amorphous HfO2 with 6.7 × 10¹⁴ F atoms/cm², reaction Ru(tmm)(CO)3 → Ru(tmm)(CO)2* + CO (Ru(tmm)(CO)3 = tricarbonyl(trimethylenemethane)ruthenium), slab cell with a surface area of 1.19 nm² by optB88-vdW//r²SCAN+rVV10 (remark: not checked against measurements; one patch of a glass that a learned potential made; the slab has a lower form) => reaction energy (from the separated reactants to the adsorbed products) 0.53 eV, reaction energy (from the separated reactants to the separated products) 0.77 eV, desorption energy of the gaseous product 0.24 eV